Calculated properties

Compound	Space group	Case	Theory	Remark	Result
orthorhombic Rh5Al	Cmmm	-	HSE06 hybrid DFT	doubtful: it includes the strain energy of another functional's geometry	formation energy -0.40 eV/atom
cubic Hf3VC4	Pm-3m	Zr_Hf, 1 in every 12 substituted	HSE06 hybrid DFT	-	substitution energy 0.16 eV
Ni5AsTe2	I4/mmm	sheet, 3 layers	rMS-RPBEl	-	work function 4.03 eV
tetragonal UNiGa5	P4/mmm	-	DFT-LDA	not the ground state	density of states within about 0.4 eV of the Fermi level 1.105 states/eV per atom; spin polarisation near the Fermi level 12.97 %; largest spin moment on one atom 0.333 μB
tetragonal BeAg2SiSe4	I-4	Co_Ag (site 1 of 2), 1 in every 10 substituted	r2SCAN meta-GGA	-	lattice constant a 5.859 Å; lattice constant c 10.28 Å; mean distance from the doped site to its 4 nearest neighbours 2.440 Å; change in volume per atom -1.294 %
tetragonal RuPt	P4/mmm	(1 1 0) facet, 11.4 Å thick film	PET-OMat-S (machine-learned potential)	-	surface energy 2.42 J/m2
orthorhombic Ba2Pt3Ga	Pmm2	Ba_i⁰, 24-atom simulation cell	DFT-LDA	-	density of states within about 0.4 eV of the Fermi level 0.460 states/eV per atom
triclinic MgBeSi2As3P	P1	-	r2SCAN meta-GGA	-	transverse speed of sound in a polycrystal 3.617 km/s; elastic Debye temperature 436.9 K
rhombohedral ordered Ta0.5Nb0.5C	R3m	(11-20) facet, 6.2 Å thick film	r2SCAN+SOC	-	density of states within about 0.2 eV of the Fermi level 0.371 states/eV per atom
triclinic Ta8Ag3Au	P1	-	PET-OMat-S (machine-learned potential)	-	formation energy 0.16 eV/atom
Ti12SnPb3	Imm2	-	DFT (PBEsol)	-	computed band gap 0.00 eV
Mo3Sb	Pm-3n	-	SG4	-	formation energy 0.04 eV/atom